Computed values

- amorphous HfO2 between TiN(001) electrodes, interstitial O (1.9 Å into the amorphous HfO2 from the electrode's outer plane; nearest its centre are O at 0.0 Å, Hf at 2.0 Å and Ti at 2.0 Å) in a stack: PBEsol on r²SCAN geometries (remark: atoms' shifts narrowly missed their lab check; one small model of the interface; the stack has a lower, rebuilt form; includes a wider rearrangement of the stack; atoms move off their sites) mean defect-induced chemical shift of the titanium 2p binding energy (initial state, 2 atoms at 3.5 Å from the defect centre) 0.04 eV, initial-state O 1s XPS shift produced by the defect at a single atomic site 3.5 Å from its center -0.12 eV
- amorphous Al2O3 between TiN(001) electrodes with 5.2 more O per nm², Al on N's site (2.1 Å into the amorphous Al2O3 from the electrode's outer plane; nearest its centre are Al at 0.0 Å, O at 1.9 Å and O at 1.9 Å) in a stack: PBEsol on r²SCAN geometries (remark: atoms' shifts narrowly missed their lab check; one small model of the interface; the stack has a lower, rebuilt form; includes a wider rearrangement of the stack; atoms move off their sites) initial-state Ti 2p core-electron binding energy shift (ΔCEBE) induced by the defect on one atom lying 3.2 Å from its centre, the lower in value of 2 classes at that radius -0.28 eV, defect-induced Ti 2p BE shift without final-state effects (mean of 2 atoms 3.2 Å from the defect center, higher signed value of the 2 site types there) -0.01 eV, initial-state Al 2p XPS shift produced by the defect at a single atomic site 3.2 Å from its center 0.54 eV